Computed values

According to r2SCAN+rVV10, polar orthorhombic (Pca21) Hf0.5Zr0.5O2 with Tb on 18.8% of the cation sites and compensating vacancies on 4.69% of the O sites (stress-free, one quasi-random Hf13Zr13Tb6O61 cell) (remark: the polar phase is strongly distorted; a more distorted form of the stress-free polar phase is lower) has an effective coordination number around Tb of 6.7, a mean Tb bond length of 2.304 Å, an effective coordination number around Hf of 6.5, a mean Hf bond length of 2.124 Å, an effective coordination number around Zr of 6.3 and a mean Zr bond length of 2.136 Å.